Computed values

β-Si$_3$N$_4$(10$\bar{1}$0) substrate with reactive-site densities of 4.5 NH$_2$/nm² and 4.5 NH/nm², reaction NH2* + H2S → SH* + NH3 (surface group's replacement), lateral cell area of 1.32 nm²; transition-state theory on rev-vdW-DF2//r2SCAN+rVV10 (remark: not checked against measurements); log10 of the rate constant of crossing the barrier in s⁻¹ (from an intermediate, 300 °C) 3.6; log10 of the rate constant of crossing the barrier in s⁻¹ (from an intermediate, 400 °C) 4.9
amorphous SiO$_2$ with a surface OH density of 4.1 nm⁻², reaction O-H* + SiHCl3 → O-SiCl3* + H2 (first ligand exchange), lateral cell size 1.45 nm²; transition-state theory on HSE06-D3(BJ)//r2SCAN+rVV10 (remark: r2SCAN+rVV10 missed its lab check on barriers; one patch of a glass that a learned potential made); log10 of the rate constant of crossing the barrier in s⁻¹ (from the adsorbed state, 300 °C) 0.1; log10 of the rate constant of crossing the barrier in s⁻¹ (from the adsorbed state, 400 °C) 1.7
Ge(001) 2×1 surface without co-adsorbates, reaction SiH2* → SiH* + H* (decomposition of an adsorbed fragment; the group's H moves to a surface Ge atom that is bonded to its site) bridging neighbouring atoms of two dimers in one row (Ge and Ge), lateral cell area of 2.56 nm²; transition-state theory on HSE06-D3(BJ)//r2SCAN+rVV10 (remark: r2SCAN+rVV10 missed its lab check on barriers); log10 of the rate constant of crossing the barrier in s⁻¹ (300 °C) 3.4; log10 of the rate constant of crossing the barrier in s⁻¹ (400 °C) 4.9; log10 of the rate constant of crossing the barrier in s⁻¹ (500 °C) 6.0
hydroxylated monoclinic-phase HfO$_2$ (001), bridging OH site density 7.6 per nm², reaction O-H* + O-Hf(NMe2)3* → (O)2Hf(NMe2)2* + HNMe2 (later ligand exchange; following O-H* + Hf(NMe2)4 → O-Hf(NMe2)3* + HNMe2; the grafted Hf is bonded to two O and one OH of the surface), lateral cell area of 1.06 nm²; transition-state theory on rev-vdW-DF2//r2SCAN+rVV10 (remark: r2SCAN+rVV10 missed its lab check on barriers); log10 of the rate constant of crossing the barrier in s⁻¹ (100 °C) 8.8; log10 of the rate constant of crossing the barrier in s⁻¹ (200 °C) 9.7; log10 of the rate constant of crossing the barrier in s⁻¹ (300 °C) 10.3; log10 of the rate constant of crossing the barrier in s⁻¹ (400 °C) 10.8
H-covered Si(001)-2×1, strained by +3.0% in its plane, reaction PH3(g) + H* → PH2* + H2(g) (exchange with a surface group; the two bonds swap partners) at a surface Si atom, 2.51 nm² cell; transition-state theory on HSE06-D3(BJ)//r2SCAN+rVV10 (remark: not checked against measurements); log10 of the rate constant of crossing the barrier in s⁻¹ (from the adsorbed state, 800 °C) 2.2
H-terminated Si(001)-(2×1), reaction SiCl2(g) + H* → SiHCl2* (insertion in a surface bond) at a surface Ge atom next to Si, lateral cell area of 2.36 nm²; transition-state theory on rev-vdW-DF2//r2SCAN+rVV10 (remark: not checked against measurements); log10 of the rate constant of crossing the barrier in s⁻¹ (from the adsorbed state, 800 °C) 9.6; log10 of the rate constant of crossing the barrier in s⁻¹ (from the adsorbed state, 1000 °C) 10.1
α-AlF$_3$(01$\bar{1}$2) with one extra AlF$_3$ formula unit, ligand transfer F* + NbCl5 → Cl* + NbFCl4, which hands Cl to the added Al atom (originally bonded to 5 F), A = 1.92 nm² per surface cell; transition-state theory on ωB97M-V//r2SCAN+rVV10 (remark: r2SCAN+rVV10 missed its lab check on barriers; a higher saddle may lie on the way; a lower path may exist; the barrier may be largely the molecule's release from another site; the products lie above the transition state); log10 of the rate constant of crossing the barrier in s⁻¹ (from the adsorbed state, 150 °C) -5.4; log10 of the rate constant of crossing the barrier in s⁻¹ (from the adsorbed state, 250 °C) -1.9; log10 of the rate constant of crossing the barrier in s⁻¹ (from the adsorbed state, 350 °C) 0.5
bare (0001) surface of α-Al$_2$O$_3$, ligand transfer O* + NbCl5 → O-NbCl4* + Cl*, which hands Cl to a top Al atom (originally bonded to 3 O), A = 1.37 nm² per surface cell; transition-state theory on rev-vdW-DF2//r2SCAN+rVV10 (remark: not checked against measurements; a higher saddle may lie on the way); log10 of the rate constant of crossing the barrier in s⁻¹ (from the adsorbed state, 150 °C) 12.0; log10 of the rate constant of crossing the barrier in s⁻¹ (from the adsorbed state, 250 °C) 12.1
2×1 reconstruction of the clean Si(001) surface, reaction As (second layer) + Si (top layer) → As (top layer) + Si (second layer) (direct exchange between the top two layers; the two bonded atoms swap places directly, with no adatom or vacancy to help), lateral cell area of 2.36 nm²; transition-state theory on RPBE//r2SCAN+rVV10 (remark: not checked against measurements; a bare dimer is flat rather than buckled in some state); log10 of the rate constant of crossing the barrier in s⁻¹ (400 °C) 5.6; log10 of the rate constant of crossing the barrier in s⁻¹ (600 °C) 7.4; log10 of the rate constant of crossing the barrier in s⁻¹ (800 °C) 8.5; log10 of the rate constant of crossing the barrier in s⁻¹ (1000 °C) 9.2
W(110) with 5.3 Cl/nm² on the terrace, etch step *WO2Cl + *Cl → WO2Cl2(g) (the W is an adatom, and takes Cl from the terrace), A = 1.13 nm² per surface cell; transition-state theory on rev-vdW-DF2//r2SCAN+rVV10 (remark: not checked against measurements; a higher saddle may lie on the way; the products lie above the transition state); log10 of the rate constant of crossing the barrier in s⁻¹ (25 °C) -4.5; log10 of the rate constant of crossing the barrier in s⁻¹ (250 °C) 2.7; log10 of the rate constant of crossing the barrier in s⁻¹ (600 °C) 6.6
H-covered AlN(000$\bar{1}$) surface, reaction Ga(C2H5)3(g) + H* → Ga(C2H5)2* + C2H6(g) (exchange with a surface group; the molecule's C atom bonds to the surface group's H atom, and the rest of the molecule stays on the surface) at a surface N atom, three-quarters of the surface atoms H-terminated, A = 1.00 nm² per cell; transition-state theory on r2SCAN+rVV10 (remark: not checked against measurements); log10 of the rate constant of crossing the barrier in s⁻¹ (from the adsorbed state, 1100 °C) 9.0; log10 of the rate constant of crossing the barrier in s⁻¹ (from the adsorbed state, 1350 °C) 9.7; log10 of the rate constant of crossing the barrier in s⁻¹ (from the adsorbed state, 1600 °C) 10.2
hydroxylated wurtzite ZnO(0001) surface with a bridging OH density of 5.6 nm⁻², reaction O-InMe2* + H2O → O-InMe(OH)* + CH4 (co-reactant's ligand exchange; following O-H* + InMe3 → O-InMe2* + CH4; the grafted In is bonded to one O and one OH of the surface), lateral cell area of 1.08 nm²; transition-state theory on ωB97M-V//r2SCAN+rVV10 (remark: r2SCAN+rVV10 missed its lab check on barriers; the polar slab has an unscreened field); log10 of the rate constant of crossing the barrier in s⁻¹ (from the adsorbed state, 400 °C) 3.9
hydroxyl-terminated hexagonal La$_2$O$_3$(0001) with a surface OH density of 10.0 nm⁻², reaction O-H* + HfCl4 → O-HfCl3* + HCl (first ligand exchange), lateral cell area of 1.20 nm²; transition-state theory on rev-vdW-DF2//r2SCAN+rVV10 (remark: r2SCAN+rVV10 missed its lab check on barriers; a higher saddle may lie on the way; a lower path may exist; other bonds change too; the saddle may be that of another motion); log10 of the rate constant of crossing the barrier in s⁻¹ (from the adsorbed state, 100 °C) -11.6; log10 of the rate constant of crossing the barrier in s⁻¹ (from the adsorbed state, 200 °C) -6.4; log10 of the rate constant of crossing the barrier in s⁻¹ (from the adsorbed state, 300 °C) -3.1; log10 of the rate constant of crossing the barrier in s⁻¹ (from the adsorbed state, 400 °C) -0.7
otherwise H-passivated 4H-SiC(000$\bar{1}$) surface with bilayer-high steps, reaction CH3* + H* → CH2* + H2(g) (elimination from an adsorbed fragment; the group's H leaves with the other site's H, and its C atom bonds to that site) at two neighbouring atoms of a step's edge (Si-CH3 and Si-H), lateral cell area of 2.62 nm²; transition-state theory on ωB97M-V//r2SCAN+rVV10 with a CCSD(T) cluster correction (remark: not checked against measurements); log10 of the rate constant of crossing the barrier in s⁻¹ (1100 °C) -1.1; log10 of the rate constant of crossing the barrier in s⁻¹ (1350 °C) 1.2; log10 of the rate constant of crossing the barrier in s⁻¹ (1600 °C) 2.9